Calculated properties

When a 6-atom Ta cluster on bare TiN(111), ending in Ti (lowest form found, unreacted with the surface) is calculated with r2SCAN+rVV10 (remark: this method missed its lab check; a larger cell may hold a lower, longer shape; the program warned about an electronic state; the slab's magnetism may be an artefact), the energy released per atom when isolated adatoms aggregate into the cluster (positive if exothermic) is 1.07 eV and the adatom detachment energy (one atom, final state an isolated adatom) is 1.74 eV.
We ran r2SCAN+rVV10 on a 2-atom Sb cluster on α-cristobalite SiO2(101) with 4.9 single silanols per nm² (lowest form found, unreacted with the surface) (remark: this method missed its lab check) and found that its energy released per atom when isolated adatoms aggregate into the cluster (positive if exothermic) is 1.41 eV, its adatom detachment energy (one atom, final state an isolated adatom) is 2.83 eV and its cluster binding energy per atom with respect to atoms in vacuum (> 0 if bound) is 1.61 eV.